Simulation summary

NiCd4 [Im-3m]
functional: PET-OMat-S (machine-learned potential)
formation energy: -0.01 eV per atom

Ge2ZnH6 [I4/mmm]
functional: WC
remark: doubtful: it includes the strain energy of another functional's geometry
formation energy: 0.44 eV per atom

intermetallic MnFePtNi [Pmmm]
functional: GGA-PBE
formation energy: -0.14 eV per atom

RuNiSi$_{2}$ (ruthenium nickel silicide) [Pmn2$_{1}$]
functional: GGA-PBEsol
remark: doubtful: it includes the strain energy of another functional's geometry
formation energy: -0.64 eV per atom